Simulation summary

Task: estimate the DFT (PBEsol) result for the band of the symmetric Si-H stretch of SiH3 bonded to Ge (one mode per cell) at the reacting site after the step SiH3CH3(g) → SiH3* + CH3* (at neighbouring atoms of two dimers in one row (bare Ge and bare Ge)) on Si(001)-2×1 with adsorbed H on all spectator sites (cell area 2.4 nm²) (remark: not checked against measurements; the product may have lower forms).
Answer: infrared band strength per cell for out-of-plane polarisation 24 km/mol